Simulation summary

Calculations on CrS4Se2V2 (#156) ((0001) in-plane biaxial strain of +0.75%) with rev-vdW-DF2 yield a magnetic moment of 0.16 μB/atom.